{"formula": "rearranged form of amorphous SiO2 with F", "case": "one impact of a neutral 25 eV H atom, incident along the normal, on a line that passes 0.56 Å from F 1.4 Å below the top and 0.92 Å from Si 2.3 Å below the top, slab at 0 K, depths below the host's highest atom, negative above it", "xc": "r2SCAN molecular dynamics", "remark": "one trajectory, not a mean; a learned potential made the glass", "instantaneous projectile kinetic energy (t = 68.4 fs) [eV]": 10.81}
{"formula": "reaction Mo(CH2CHCH2)Cp(CO)2* → Mo(cyclo[CCHCHCHCH])(CH2CHCH2)(CO)2* + H* on Mo(321) precovered with 10.8 O per nm²", "case": "1.67 nm² cell", "xc": "harmonic transition-state theory on optB88-vdW//rev-vdW-DF2", "remark": "the same calculation in rev-vdW-DF2 missed its lab check on clean surfaces' barriers; the barrier may be far too high, as the path may not begin at the reactant's lowest pose; any barrier to entering the layer is left out; may be too fast, as any rise to the separated fragments isn't counted", "log10 of the reactive uptake coefficient at 300 °C, excluding site blocking by the layer": -7.1}
{"formula": "GaN", "case": "zinc substitutional on gallium next to a silicon substitutional on gallium, charge 0, C1 symmetry, local vibrational mode: the 7th highest of 8, in a phonon gap", "xc": "r2SCAN", "remark": "its lab check passed, but had no case like this", "change in harmonic wavenumber when the defect's silicon-28 atom is replaced by silicon-30 [cm^-1]": -5.9}
{"formula": "3C-SiC", "sg": "F-43m", "case": "vanadium substitutional on silicon, 3C polytype, charge -1, spin 1, about Td symmetry, nucleus: V with 4 C at 2.02 Å, part of the defect and with the most spin", "xc": "r2SCAN on HSE06 geometries", "integrated spin magnetization in the atom's Voronoi volume [electrons]": 1.759}
{"formula": "heavily doped InGaZnO4 (R3m) in which 1.4×10²¹ lead atoms per cm³ replace 11.1% of the indium atoms", "case": "crystal with Ga and Zn in separate layers, periodic array of neutral dopants, at the undoped r2SCAN lattice, no spin-orbit coupling", "xc": "TASK on r2SCAN geometries", "remark": "not checked against measurements; the conduction band edge is ill-defined", "spin-down (minority) shift on doping of the lowest branch of the split conduction band edge [eV]": -0.871, "spectral weight, lowest split CBM level (minority spin) [%]": 52, "doping-induced shift of the second-lowest level of the split conduction band edge (minority spin) [eV]": 0.686, "spectral weight of the second-lowest minority-spin level derived from the conduction-band edge [%]": 47}
{"formula": "the reaction CoH* → Co* + H* on Co/Si-terminated CoSi2(110)", "xc": "harmonic transition-state theory on optB88-vdW//rev-vdW-DF2", "remark": "the same calculation in rev-vdW-DF2 missed its lab check on barriers", "log10 of the rate constant of the forward reaction in s⁻¹ at 200 °C": 9.8, "log10 of the rate constant of the forward reaction in s⁻¹ at 300 °C": 10.4, "log10 of the rate constant of the forward reaction in s⁻¹ at 400 °C": 10.8, "log10 of the reverse rate constant in s⁻¹ at 300 °C, per site at unit coverages": 9.5}
{"formula": "Zn_5 on Ru(0001) with every fcc hollow filled by H", "case": "lowest form found, unreacted with the surface", "xc": "RPBE", "remark": "the same calculation in r2SCAN+rVV10 missed its lab check; a larger cell may hold a lower, longer shape", "per-atom energy with the bulk metal as zero [eV]": 0.42, "mean adsorption energy per atom relative to free atoms (positive = exothermic) [eV]": 0.32, "splitting energy into 3-atom + 2-atom adsorbed clusters [eV]": 0.41}
{"formula": "elementary step CH3N(CH3)CH2CH2NCH3* + * → CH3N(CH3)CH2CHNCH3* + H* on Ni2Al3(10-11) with Al termination", "xc": "harmonic transition-state theory on RPBE//rev-vdW-DF2", "log10 of the rate constant of the forward reaction in s⁻¹ at 200 °C": 0.5, "log10 of the rate constant of the forward reaction in s⁻¹ at 300 °C": 2.8, "log10 of the rate constant of the forward reaction in s⁻¹ at 400 °C": 4.5, "log10 of the reverse rate constant in s⁻¹ at 300 °C, per site at unit coverages": -0.8}
{"formula": "short-circuited Mo(110)/Pca2_1-HfO2(001)/Mo(110) heterostructure", "case": "10 cation planes thick, bcc Mo strained to fit the film, abrupt single-domain model, polarization counted from cubic fluorite, planes counted from the interface that the polarization points away from", "xc": "r2SCAN+rVV10", "remark": "not checked against measurements", "avg. cation Bader charge, cation plane no. 7 [e]": 2.66, "avg. cation Bader charge, cation plane no. 8 [e]": 2.66, "avg. cation Bader charge, cation plane no. 9 [e]": 2.65, "avg. cation Bader charge, cation plane no. 10 [e]": 2.30}
{"formula": "inward migration of C at the Ni-terminated (100) surface of δ-Ni2Si", "case": "axes b < a < c, 1.9 C atoms/nm², from its most stable site up to 2.15 Å deep to that 2.15 to 4.3 Å deep", "xc": "r2SCAN+rVV10 + harmonic transition-state theory on rescaled rev-vdW-DF2 geometries and vibrations", "remark": "not checked against measurements; the saddle leads to a state with a displaced host atom", "log₁₀ rate constant (s⁻¹) at 200 °C": -5.4, "log₁₀ rate constant (s⁻¹) at 300 °C": -2.3, "log₁₀ rate constant (s⁻¹) at 400 °C": 0.0}
{"formula": "amorphous InGaZnO4 with 6.9 OH per nm²", "case": "C atom (in C6H17HfN2O; bonded to 2 H, N and C; C-N 1.49 Å, C-C 1.52 Å) of the adsorbed product of the step O-Hf(NEtMe)3* + H2O → O-Hf(NEtMe)2(OH)* + HNEtMe (earlier: Hf(NEtMe)4 binds at O-H and loses NEtMe as HNEtMe), coverage 0.86 per nm²", "xc": "HSE06 ΔSCF on r2SCAN+rVV10 geometries", "remark": "not checked against measurements; one small patch, and a learned potential made the glass; the surface is metastable, as it has a lower form; the product may have lower forms", "C 1s BE shift from C with 2 H, N and C as bonded neighbors in TEMAH vapor [eV]": -0.65}
{"formula": "reaction Ni(CH2CHCH)* → Ni* + CH2CHCH* on Ni/Si-terminated NiSi(010) (axes b < a < c)", "xc": "rev-vdW-DF2", "remark": "this method puts whole depositions too far uphill", "reaction energy with each species adsorbed separately [eV]": -0.13}
{"formula": "Br-doped ZnSe (F-43m, 6.9×10²⁰ cm⁻³, 3.12% of Se sites substituted)", "case": "periodic array of neutral dopants, at the undoped r2SCAN lattice, no spin-orbit coupling", "xc": "TASK on r2SCAN geometries", "remark": "the same calculation in HSE06 missed its lab check", "band-filling shift of the absorption edge for as many electrons in the rigid bands of the dopant-free host [eV]": 1.156, "optical mass m_opt of the unperturbed host bands filled to the same electron concentration [m_0]": 0.412, "unscreened plasma energy of the undoped host in the rigid-band approximation at the same electron concentration [eV]": 1.52}
{"formula": "reaction Hf(CH3)Cp2* → HfCp2* + CH3* on Hf/N-terminated HfN(100)", "xc": "harmonic transition-state theory on r2SCAN+rVV10//rev-vdW-DF2", "remark": "the same calculation in rev-vdW-DF2 missed its lab check on barriers; the saddle has no imaginary mode on a rigid slab", "log10 of the rate constant of the forward reaction in s⁻¹ at 200 °C": 8.7, "log10 of the rate constant of the forward reaction in s⁻¹ at 300 °C": 9.5, "log10 of the rate constant of the forward reaction in s⁻¹ at 400 °C": 10.0, "log10 of the reverse rate constant in s⁻¹ at 300 °C, per site at unit coverages": 5.0}
{"formula": "amorphous Ga-Zn oxide (Ga:Zn = 1:5)", "case": "O atom (bonded to 4 Zn; 3.36 Å from the defect) at an O vacancy holding one H (charge +1; as H on metal; the missing O was bonded to 1 Ga and 3 Zn; nearest metals Zn at 1.9 Å, Ga at 2.0 Å, Zn at 2.0 Å, Zn at 2.4 Å and Zn at 3.1 Å)", "xc": "LAK on r2SCAN geometries", "remark": "such values missed their lab check; a learned potential made the glass", "¹⁷O NMR quadrupolar coupling parameter C_Q [MHz]": -1.12}
{"formula": "(0001)-oriented α-Al2O3 with its surface hydroxylated to 15.3 bridging OH per nm²", "case": "surface O atom (bonded to 2 Al, and to Al of the adsorbate; accepting an H bond from O; level with the adsorbate-free surface's top heavy atom) beside the adsorbed product of the step O-AlH2(NEtMe2)* + H2O → O-AlH(OH)(NEtMe2)* + H2 (earlier: AlH3(NEtMe2) binds at O-H and loses H as H2), coverage 0.73 per nm²", "xc": "r2SCAN+rVV10", "remark": "the product may have lower forms", "smallest bond length d(O–Al) [Å]": 1.79, "largest bond length d(O–Al) [Å]": 1.90, "r(O_surf–Al_ads) [Å]": 1.86, "H-to-acceptor distance in the hydrogen bond received from oxygen [Å]": 2.10}
{"formula": "hydroxylated (111)-oriented MgO slab with 13.1 bridged OH groups per nm²", "case": "Cl atom (in Cl3Ti; bonded to Ti; accepting an H bond from O; Cl-Ti 2.46 Å) of the adsorbed product of the step O-H* + TiCl4 → O-TiCl3* + HCl, coverage 1.09 per nm²", "xc": "HSE06 ΔSCF on r2SCAN+rVV10 geometries", "remark": "not checked against measurements; the product may have lower forms", "chemical shift ΔE_b of the chlorine 2p3/2 binding energy relative to chlorine bonded to titanium in TiCl4 vapour [eV]": -5.54}
{"formula": "Nb2O5 in non-crystalline form", "case": "reaction Nb-O + HF → Nb-F + H-O of one molecule with one Nb-O bond, at one 1.83 Å bond picked as typical, with the attacked Nb bonded to 5 O, and the leaving O to 2 Nb at an angle of 136° to the bond", "xc": "r2SCAN+rVV10", "remark": "a learned potential made the glass", "ΔE_ZPE (free gas + empty glass → pre-reactive complex) [eV]": 0.07}
{"formula": "GaAs", "case": "interstitial iridium, in its lowest form at each charge", "xc": "HSE06", "relaxation volume in charge state 0 [Å³]": 18.1, "lower bound over defect orientations of the formation energy change per unit tensile biaxial strain in the (001) plane, defect charge 0 [meV/%]": -115, "maximum dE_f/dε over defect orientations for biaxial tensile strain in the (001) plane, charge state 0 [meV/%]": -77, "rate of change of the formation energy with uniaxial-stress tensile strain along [110], q = 0, lowest value over orientations [meV/%]": -71, "rate of change of the formation energy with uniaxial-stress tensile strain along [110], q = 0, highest value over orientations [meV/%]": -21}
{"formula": "Si", "sg": "Fd-3m", "case": "Te on Si's site at the perfect screw dislocation, Burgers vector 1/2⟨110⟩, line along ⟨110⟩, core structure: glide set, reconstructed with a double period, one defect per 15.4 Å of line", "xc": "r2SCAN", "remark": "this method missed its lab check", "defect–dislocation interaction energy at E_F = E_g/2 above the VBM, attraction counted as positive, charge +1 at the core and +2 in bulk [eV]": 0.91, "E_b to the dislocation (q = +2, E_b > 0 attractive) [eV]": 0.51, "E_b to the dislocation (q = +1, E_b > 0 attractive) [eV]": 0.94, "E_b to the dislocation (q = 0, E_b > 0 attractive) [eV]": 1.28}
{"formula": "amorphous GeSe2", "case": "reaction Ge-Se + HCl → Ge-Cl + H-Se of one molecule with one Ge-Se bond, mean over 3 typical bonds", "xc": "rev-vdW-DF2 on r2SCAN+rVV10 geometries", "remark": "the same calculation in r2SCAN+rVV10 missed its lab check on reaction energies; a learned potential made the glass", "energy change on reaction, starting from the free gas and the gas-free glass (negative when favoured) [eV]": 0.30}
{"formula": "stibnite Sb2S3", "sg": "Pnma", "case": "boron substitutional on antimony, on the 4c site with 6 S neighbours at a mean 2.84 Å, with the pure elements as reservoirs", "xc": "HSE06", "remark": "a lower state may be missing; not checked against measurements", "formation energy at the VBM for charge state -2 [eV]": 3.13}
{"formula": "rupture of the Hf–O linkage of HfF3–OSi(OH)3 (a molecular model of hafnium silicate) on reaction with H3PO4 in water", "case": "3 further explicit waters, etchant at 1 mol/L, a path on which the metal first binds the new group", "xc": "LC-ωPBE-D3(BJ)/SMD//B3LYP-D4", "remark": "this method missed its lab check; the change with temperature is unreliable; the metal has fewer neighbors than in many solids, so may react far more easily than its film; the metal may hold too few waters; ωB97M-V's barriers on metals are below measured ones; forms with a further bridge, which can be much lower, were left out", "per-bond log10 TST rate (rate in s⁻¹) for 1 M etchant at T = 80 °C": 6.5, "per-bond log10 TST rate (rate in s⁻¹) for 1 M etchant at T = 160 °C": 7.6}
{"formula": "bare, unpassivated (101) surface of the anatase polymorph of TiO2", "case": "Mo atom (bonded to 6 F, and to O of the surface) of intact adsorbed MoF6, coverage 0.86 per nm²", "xc": "PBEsol ΔSCF on r2SCAN+rVV10 geometries", "remark": "its lab check passed, but had no case like this; its calibration, in a metal, may not carry over; at best metastable, as a reacted form is lower; less sure, as electrons probably drifted into a level that the hole pulls down; functionals disagree widely; less sure for a transition metal in a compound", "BE(Mo 3d5/2) relative to E_vac of the surface prior to adsorption (single-line experimental calibration) [eV]": 239.67}